1. amorphous Al2O3 on monolayer MoS2, O atom (bonded to 2 Al at 1.72 to 1.74 Å with an angle of 119°; 3.1 Å from the defect's centre; 1.6 Å into the amorphous Al2O3 from the interface) at an O dangling bond (backed by two Al) (charge -1; 1.1 Å into the amorphous Al2O3 from the interface) in a stack: HSE06 on HSE06+D3(BJ) geometries (remark: one small model of the interface; includes a wider rearrangement of the stack) O IAO charge (ground state) -0.96 e